compound  symmetry  method  remark  result
MgTiIrGa  F-43m  r2SCAN  signs depend on the cell's orientation  electrooptic constant r41 -0.73 pm/V
MgZnS2  Cm, monoclinic  r2SCAN  signs depend on the cell's orientation  electrooptic constant r23 -0.17 pm/V; electrooptic constant r42 -0.07 pm/V; electrooptic constant r53 -0.07 pm/V; electrooptic constant r31 0.02 pm/V
Ag2Ga2SeS3  C2, monoclinic  r2SCAN  signs depend on the cell's orientation  electrooptic constant r63 -1.95 pm/V; electrooptic constant r22 -0.29 pm/V
Al2SiS  I-42d  r2SCAN  signs depend on the cell's orientation  electrooptic constant r63 1.79 pm/V; electrooptic constant r41 1.39 pm/V
La3Y13O24  P1, triclinic  r2SCAN  signs depend on the cell's orientation  electrooptic constant r51 -0.03 pm/V; electrooptic constant r61 0.02 pm/V; electrooptic constant r12 0.02 pm/V; electrooptic constant r53 0.01 pm/V; electrooptic constant r22 -0.01 pm/V; electrooptic constant r42 0.00 pm/V
InGa3N4  Cm  r2SCAN  signs depend on the cell's orientation  electrooptic constant r23 -0.70 pm/V; electrooptic constant r51 0.62 pm/V; electrooptic constant r13 0.62 pm/V; electrooptic constant r21 -0.62 pm/V; electrooptic constant r42 -0.54 pm/V; electrooptic constant r33 -0.50 pm/V
Ca2BiO2(AsO4)  Cmc21, orthorhombic  r2SCAN  signs depend on the cell's orientation  electrooptic constant r13 1.21 pm/V; electrooptic constant r23 0.68 pm/V; electrooptic constant r51 0.53 pm/V; electrooptic constant r33 -0.52 pm/V; electrooptic constant r42 0.51 pm/V
K5Pr4Si4O16F  I-4, tetragonal  r2SCAN  signs depend on the cell's orientation  electrooptic constant r51 0.17 pm/V; electrooptic constant r13 0.08 pm/V; electrooptic constant r41 0.03 pm/V; electrooptic constant r63 -0.03 pm/V